Formula, Symmetry, System, Functional, Remark, Result
monoclinic zirconium oxide, #14, "Te at the O position (TeO), +1 charge state, spin-1/2, at the O site with 3 Zr neighbors at an average distance of 2.09 Å, near-C1 symmetry", DD-PBE0 on HSE06 geometries, this charge is never the stable one, net spin on all the O atoms 0.41 electrons; net spin on all the Te atoms 0.45 electrons; net spin on all the Zr atoms 0.14 electrons
wurtzite zinc(II) oxide, -, "Re at the Zn position (ReZn), charge state +3, S = 1, approximately C_3v symmetry", DD-PBE0 on HSE06 geometries, -, net spin on all the O atoms 0.47 electrons; net spin on all the Re atoms 1.47 electrons; net spin on all the Zn atoms 0.07 electrons